DFT results

Cl(ads) on the Rh (110) facet, 1.6 Cl atoms/nm², most stable site / rev-vdW-DF2 / lowest of three vibrational eigenfrequencies with only the Cl atom free to move: 60 1/cm / ν_mid(Cl) (middle of 3 modes, fixed host): 156 1/cm / wavenumber ν̃ of the highest of three localised chlorine vibrations in a static lattice: 247 1/cm